First-principles data

| formula | symmetry | functional | result |
|---|---|---|---|
| Rb3Na3CaBr8 | R-3m, rhombohedral | r2SCAN+rVV10 | electric field gradient (EFG) V_zz at rubidium nuclei -4.14 ×10²¹ V/m²; Rb quadrupolar asymmetry parameter η_Q 0.32; Rb quadrupolar coupling constant C_Q (absolute value) 13.4 MHz; highest NQR transition frequency for Rb 6.79 MHz; electric field gradient (EFG) V_zz at sodium nuclei 0.179 ×10²¹ V/m²; Na quadrupolar asymmetry parameter η_Q 0.20 |
| Ag3CuF6 | P21/c | r2SCAN+U | energy above hull (E_hull) 11 meV per atom; crystal density 6.20 g/cc |
| Sc6NiRh | I4/mmm, tetragonal | r2SCAN meta-GGA | V/N 20.7 Å³ per atom |
| Ba3Ge4P6 | P21/m, monoclinic | r2SCAN+rVV10 | energy offset between the first and second valence bands 0.23 eV |